Simulation summary

formula; case; method; remark; defect formation energy E^f[X^q] for q = 0 [eV]
nitrogen-on-oxygen substitutional defect in InGaZnO4 (amorphous); O site originally coordinated by Ga (1.92 Å) and three Zn (1.94, 1.99, 2.06 Å), E_F at the CBM, referenced to ½N2 and ½O2; HSE06; "a learned potential made the glass; not checked against measurements, and a related check on crystals missed; a single hole may be bound too weakly; one site in one model"; 4.95